DFT results

Q: What does WC give for H$_3$GaNF$_3$ (#39) (+1.5% (010) biaxial strain)?
A: The CBM effective mass is 0.56 mₑ.

Q: What does SevenNet-0 (machine-learned potential) give for Mn$_3$NiSi$_4$ (#146)?
A: The mean atomic volume is 11.4 Å^3/atom.

Task: estimate the r2SCAN meta-GGA result for CsCuF$_3$ (#127).
Answer: total magnetic moment per atom 0.20 μB/atom

Task: estimate the HISS result for V5Al2C3 (R-3m) (+3% shear strain between [1-100] and [11-20]).
Answer: electronic density of states near the Fermi level (within about 0.2 eV) 0.355 states/eV per atom

Q: What does r2SCAN meta-GGA give for YGaO3 (Pm-3m)?
A: The mean atomic volume is 11.0 Å^3/atom.

Q: What does PET-MAD-S 1.6+D3(BJ) (machine-learned potential) give for HfTe5 (Cmcm) (-4.5% uniaxial strain along [100], other dimensions held)?
A: The ΔE vs. the undeformed cell is 15.42 meV atom⁻¹ and the uniaxial normal stress (compression negative) is -3.487 GPa.

Task: estimate the GGA-PBEsol result for Sc$_6$TaO$_{12}$ (#148) (in the Gd$_6$TaO$_{12}$ lattice).
Answer: calculated E$_{gap}$ 0.00 eV

Q: What does DFT-LDA give for silicon tetrachloride (SiCl$_4$) (#217) (at p = 1 GPa)?
A: The hole effective mass m$_h$* harmonically averaged over directions is 1.409 mₑ.